Computed values

Crystal; Case; Theory; Zero-point energy [eV]; Harmonic wavenumber [cm-1]
gaseous PtBr⁺; triplet, cation of: platinum monobromide; ωB97X-D3(BJ); 0.019; 302